DFT results

Fe1 Ni1 Te2 (space group P-3m1) by PBEsol => calculated bandgap 0.00 eV
Bi1 Ge1 Sb1 Te4 (space group R3m) by r2SCAN+rVV10 (remark: doubtful: it includes the strain energy of another functional's geometry) => formation energy from the elements -0.14 eV per atom